Computed values

OCH3 adsorbed on α-cristobalite SiO2(101) with 4.9 single silanols per nm², coverage 0.61 per nm², intact by r2SCAN+rVV10 -> shortest O-H···O hydrogen bond length, from surface H to acceptor O 1.76 Å, largest change in C-H bond length on adsorption 0.007 Å, largest change in C-O bond length on adsorption -0.004 Å